First-principles data

LiTlSe$_2$O$_8$ (No. 12) by r²SCAN => hole mass along the b-axis 1.4 m0, hole mass 16° off the c-axis 4.6 m0, m$_h$* (16° from a*) 6.2 m0
HfScN$_2$ (No. 123) by r²SCAN => plasma frequency ω$_p$ 6.78 eV, Fermi-surface rms average of v$_F$ 9.81 ×10⁵ m/s, ρ$_0$ × λ 10.8 ×10⁻¹⁶ Ω m², minimum plasma frequency 6.71 eV, largest intraband plasma frequency 6.81 eV, electrical resistivity times electron mean free path (ρ·λ) for transport along the best axis 10.7 ×10⁻¹⁶ Ω m²